Computed values

Q: What does PET-OMAD-S (machine-learned potential) give for BaMgGaSn2 (I-4m2)?
A: The lowest zone-center optical phonon frequency (negative if imaginary) is 28.87 cm-1.

Q: What does PBEsol give for neutral arsenic on the gallium site (next to 6 Sb) in triclinic In4Ga3As2Sb5 (P1, #1) (28-atom cell)?
A: The DOS within ~0.4 eV of EF is 0.506 states/eV per atom.